| crystal | system | theory | remark | activation barrier relative to the adsorbed state [eV] | transition-state energy relative to the separated reactants [eV] | energy barrier of the reverse step [eV] | overall energy barrier (largest rise from any state to a later one) [eV] |
|---|---|---|---|---|---|---|---|
| otherwise hydrogen-covered silicon (110) surface | reaction Si3H8(g) → Si2H5* + SiH3* (dissociative adsorption) at two bonded surface atoms (bare Si and bare Si), surface supercell of 1.25 nm² | rev-vdW-DF2//r2SCAN+rVV10 | r2SCAN+rVV10 missed its lab check on barriers; a lower path may exist | 0.44 | -0.16 | 2.19 | 0.44 |